| formula | symmetry | method | remark | result |
|---|---|---|---|---|
| MgZrAuZn | F-43m | PET-OMat-S (machine-learned potential) | without LO-TO splitting | ω_max(Γ) 236 cm-1 |
| Cs4BeSb2 | R-3m | DFT (PBEsol) | - | calculated band gap 1.09 eV |
| PdAu3Zn4 | P4/mmm | HSE06 hybrid DFT | - | softest optical mode frequency at q = 0 (negative if unstable) 46.38 cm-1 |
| In2AlGaS4 | C2 | DFT-LDA | - | E_form -0.68 eV atom⁻¹ |
| Fe2CoMn2Ni | P4mm | HSE06 hybrid DFT | doubtful: it relaxed to a cell whose proportions differ from the given one's by over 8% | calculated band gap 0.00 eV |
| TiTa2Al4 | I4/mmm | r2SCAN meta-GGA | - | E_form -0.27 eV atom⁻¹ |
| SiSe2F5 | C2/m | r²SCAN+D3(BJ) | - | unit-cell parameter a 13.64 angstrom; b lattice parameter 3.516 angstrom; c-axis lattice parameter 5.240 angstrom; ρ 3.728 g/cm^3; avg. NN distance r_NN 1.842 angstrom; β (conventional cell) 95.01 degrees |
| Ti2Si | P4/nmm | DFT-LDA | - | calculated band gap 0.00 eV |